DFT (PBEsol) predicts that YSbS [P4/nmm] has a bulk modulus of 81 GPa.